First-principles data

| Compound | Case | Theory | Remark | Result |
|---|---|---|---|---|
| NiSi(010) (clean surface, Pnma indexing, b = shortest axis) | C atom (bonded to H, C and Co, and to Si of the surface) of intact adsorbed dicobalt hexacarbonyl tert-butylacetylene, coverage 0.44 × 10¹⁴ cm⁻² | RPBE ΔSCF on r²SCAN+rVV10 geometries | its lab check passed, but had no case like this; the thin slab distorts; the surface is metastable, as it has a lower form; partly dissociated, with a bond stretched by over 18%; a bond of the surface opens | core-level C 1s binding energy (from the Fermi level, calibrated to one measured line) 282.98 eV |
| m-HfO2 | defect pair of a substitutional Sn impurity at the Hf site and interstitial Li, most stable configuration of each charge state | DFT (r2SCAN) | not checked against measurements | relaxation volume (charge +1, Fermi level at the valence band top) 3.6 Å³; relaxation volume (charge +1, Fermi level at the conduction band bottom) 4.5 Å³; slope of the formation energy with tensile biaxial strain in the (001) plane (charge +1, Fermi level at the valence band top) -2 meV/%; slope of the formation energy with tensile strain under uniaxial stress along [100] (charge +1, Fermi level at the valence band top) -6 meV/% |